1. the gas-phase dissociation NEtMe2⁺ → NMe2⁺ (rearranged) + C2H5, parent molecule: ethyldimethylamine: ωB97M-V//ωB97X-D3(BJ) (remark: not checked against measurements) ΔE_diss(0 K) 1.41 eV
2. gas-phase dissociation Ti(NHtBu)(OMe)3⁻ → Ti(NHtBu)(OMe)2⁻ + OCH3: ωB97M-V//ωB97X-D3(BJ) (remark: not checked against measurements; a ground state's spin is unsure) ΔE_diss(0 K) 4.45 eV
3. CO loss from the weakly bound gas-phase complex Fe(CO)5⁻ to give Fe(CO)4⁻: ωB97M-V//ωB97X-D3(BJ) (remark: not checked against measurements; the double hybrid and the other functionals disagree) ΔE_diss(0 K) 0.09 eV
4. gas-phase dissociation Cr(CO)4(CNMe)⁻ → Cr(CO)4 + CNMe⁻ (as loosely held pieces), CNMe: methyl isocyanide: ωB97M-V//ωB97X-D3(BJ) (remark: not checked against measurements) ΔE_diss(0 K) 3.30 eV
5. the gas-phase dissociation Nb(SiMe3)F4⁺ (rearranged) → Nb(SiMe3)F3 + F⁺: ωB97M-V//ωB97X-D3(BJ) (remark: not checked against measurements) ΔE_diss(0 K) 15.82 eV
6. removal of a neutral NH3 fragment from Cr(CO)4(NH3)⁺ in vacuum to leave Cr(CO)4⁺: ωB97M-V//ωB97X-D3(BJ) (remark: not checked against measurements; far from the other functionals; the double hybrid and the other functionals disagree; a ground state's spin is unsure) ΔE_diss(0 K) 1.13 eV
7. gas-phase dissociation P(NEt2)2(OH)⁺ → P(NEt2)(OH)⁺ + NEt2: ωB97M-V//ωB97X-D3(BJ) (remark: not checked against measurements) ΔE_diss(0 K) 1.71 eV
8. the gas-phase dissociation Ga(OH)(Me-amd)2⁻ (rearranged) → Ga(Me-amd)2 + OH⁻, Me-amd: N,N'-dimethylacetamidinato: ωB97M-V//ωB97X-D3(BJ) (remark: not checked against measurements; the ion is at best metastable; a dipole-bound anion wouldn't show in this basis) ΔE_diss(0 K) 2.81 eV
9. gas-phase dissociation Si(OMe)3(Me-amd)⁺ → Si(OMe)3⁺ + Me-amd, Me-amd: N,N'-dimethylacetamidinato: ωB97M-V//ωB97X-D3(BJ) (remark: not checked against measurements) ΔE_diss(0 K) 2.90 eV
10. gas-phase dissociation WOCl4(py)⁺ → WOCl4 + pyridine⁺, py: pyridine: ωB97M-V//ωB97X-D3(BJ) (remark: not checked against measurements) ΔE_diss(0 K) 0.77 eV
11. gas-phase dissociation Nb(O)H(OiPr)2⁻ → Nb(O)H(OiPr)⁻ + OiPr: ωB97M-V//ωB97X-D3(BJ) (remark: not checked against measurements; a ground state's spin is unsure) ΔE_diss(0 K) 4.33 eV
12. gas-phase dissociation CuCl(NMe3)⁻ (in loosely held pieces) → Cu(NMe3) + Cl⁻: ωB97M-V//ωB97X-D3(BJ) (remark: not checked against measurements; the ion is at best metastable; a dipole-bound anion wouldn't show in this basis) ΔE_diss(0 K) 1.11 eV